First-principles data

We ran DFT (r2SCAN) on CaMg$_6$Ga$_2$ intermetallic in P4/mmm and found that its small-sphere absorption in water over the 400–700 nm range is 12 μm²/μm³ and its small-sphere absorption in water over the 700–1350 nm range is 3.3 μm²/μm³. When Ag$_4$Ge$_2$Sc$_3$Si$_2$ in Immm is calculated with DFT (r2SCAN), the small-sphere absorption in water over the 400–700 nm range is 12 μm²/μm³ and the small-sphere absorption in water over the 700–1350 nm range is 4.8 μm²/μm³. When Sr2Ag3Ga in Pmm2 is calculated with DFT (r2SCAN), the absorptive part of the interband relative permittivity at 3 eV is 5.3 and the absorptive part of the interband relative permittivity at 5 eV is 3.5. When BaLaCuTeSe2 in Cmcm is calculated with r²SCAN+rVV10, the mean Bader basin volume V$_{Bader}$ of Ba is 28.4 Å3, the mean Bader basin volume V$_{Bader}$ of La is 22.1 Å3, the mean Bader basin volume V$_{Bader}$ of Cu is 15.8 Å3, the mean Bader basin volume V$_{Bader}$ of Te is 41.2 Å3 and the mean Bader basin volume V$_{Bader}$ of Se is 37.4 Å3.